DFT results

DFT (r2SCAN) predicts that the H interstitial at the SiO2/Si0.75Ge0.25(110) interface (Si0.75Ge0.25 strained to Si) (0.1 Å into the Si0.75Ge0.25 from interface 2, bonded to 1 O at charge +1, bonded to 1 Si at charge -1) (remark: one site in one model; its depth differs with its charge; the same calculation in HSE06 missed its lab check) has a transition level above valence band of Si0.75Ge0.25 (+1/-1) of 0.26 eV.
PBE0-D3(BJ)//ωB97X-D3(BJ) gives the gas-phase dissociative ionization e⁻ + RhBr(CO) → Rh(CO) + Br⁺ + 2 e⁻ (remark: not checked against measurements) a thermochemical threshold energy at 0 K of 14.65 eV.